## trigonal Ag1 As2 Cd1 La1 (P3m1)
SCAN+rVV10 results
harmonic average of the effective mass of holes over crystal directions: 0.181 m0

## rhombohedral Li1 Lu1 S1 Se1 (R-3m)
DFT-r2SCAN results
harmonic average of the effective mass of holes over crystal directions: 0.585 m0

## trigonal La3 S6 Y1 (P3m1)
DFT-r2SCAN results
harmonic average of the effective mass of holes over crystal directions: 0.531 m0

## SrCaAuP (F-43m)
DFT (LDA) results
harmonic average of the effective mass of holes over crystal directions: 0.117 m0
Hill shear modulus: 30.71 GPa
E_Hill: 79.03 GPa
elastic stiffness constant C11: 126.3 GPa
elastic stiffness constant C12: 29.53 GPa

## rhombohedral Ba3 O9 Sc4 (R-3)
DFT-PBEsol results
harmonic average of the effective mass of holes over crystal directions: 1.212 m0

## tetragonal Ba4 O10 Zr3 (I4/mmm)
DFT-r2SCAN results
remark: doubtful
harmonic average of the effective mass of holes over crystal directions: 1.490 m0

## monoclinic O4 S1 Se3 Te4 (Cm)
rVV10 results
harmonic average of the effective mass of holes over crystal directions: 0.636 m0
highest Γ-point phonon frequency of the simulation cell: 556.7 1/cm
alloy formation enthalpy from the P21/m parent compounds TeOSe and TeOS: 1.350 meV per atom

## YAsV2O8 (I-4m2)
DFT-PBEsol results
harmonic average of the effective mass of holes over crystal directions: 1.425 m0

## MgHg3S2Se2 (Fmm2)
DFT-r2SCAN results
harmonic average of the effective mass of holes over crystal directions: 0.183 m0

## rhombohedral Al1 In1 O3 (R3m)
HLE17 results
remark: doubtful
harmonic average of the effective mass of holes over crystal directions: 1.871 m0

## orthorhombic In1 N2 Y1 (Pmn2_1)
DFT-r2SCAN results
remark: doubtful
harmonic average of the effective mass of holes over crystal directions: 1.392 m0

## triclinic Al2 Au2 S3 Se1 (P1)
DFT-r2SCAN results
harmonic average of the effective mass of holes over crystal directions: 0.396 m0
highest Γ-point phonon frequency of the simulation cell: 430.6 1/cm
alloy formation enthalpy from the P2/c parent compounds AuAlS2 and AuAlSe2: 8.248 meV per atom

## monoclinic As1 At1 S1 (P2_1/m)
HLE16 results
remark: doubtful
harmonic average of the effective mass of holes over crystal directions: 0.375 m0

## Ba4SrAu2O8 (I4/mmm)
DFT-PBEsol results
harmonic average of the effective mass of holes over crystal directions: 1.732 m0
Hill shear modulus: 31.25 GPa
E_Hill: 83.96 GPa
elastic stiffness constant C11: 122.0 GPa
elastic stiffness constant C12: 106.0 GPa
elastic stiffness constant C13: 45.02 GPa

## BaMgSbH (P3m1)
optB88-vdW results
harmonic average of the effective mass of holes over crystal directions: 0.481 m0

## Rb2LuGaCl6 (R-3)
optB88-vdW results
remark: doubtful
harmonic average of the effective mass of holes over crystal directions: 0.929 m0

## tetragonal Lu2 Mg1 O6 Si1 (I4/m)
DFT-r2SCAN results
harmonic average of the effective mass of holes over crystal directions: 2.139 m0

## monoclinic Au2 O6 Sc1 Y1 (P2/m)
DFT-r2SCAN results
remark: doubtful
harmonic average of the effective mass of holes over crystal directions: 0.972 m0

## tetragonal Al1 In1 S4 Zn1 (I-4)
DFT-r2SCAN results
remark: doubtful
harmonic average of the effective mass of holes over crystal directions: 0.576 m0

## trigonal Cd1 Mg5 S4 Te2 (P3m1)
TASK results
harmonic average of the effective mass of holes over crystal directions: 0.572 m0

## monoclinic Ba3 Ca2 S6 Sr1 (Cm)
DFT-PBEsol results
harmonic average of the effective mass of holes over crystal directions: 0.558 m0
Hill shear modulus: 30.01 GPa
E_Hill: 75.32 GPa
highest Γ-point phonon frequency of the simulation cell: 275.2 1/cm
alloy formation enthalpy from the P-3m1 parent compounds Ba2CaS3 and Sr2CaS3: 6.449 meV per atom
isotropic Poisson ratio (VRH): 0.255

## rhombohedral Al2 Mg1 O6 Si1 (R-3)
DFT-PBEsol results
harmonic average of the effective mass of holes over crystal directions: 1.935 m0
Hill shear modulus: 135.2 GPa
E_Hill: 330.0 GPa
elastic stiffness constant C11: 415.6 GPa
elastic stiffness constant C12: 113.0 GPa

## Mg6SSe2Te3 (Pm)
r²SCAN+D4 results
harmonic average of the effective mass of holes over crystal directions: 0.707 m0

## tetragonal Ag1 S4 V1 Zn1 (I-4)
DFT-PBEsol results
remark: doubtful: the gap is so narrow that the bands may be inverted
harmonic average of the effective mass of holes over crystal directions: 0.881 m0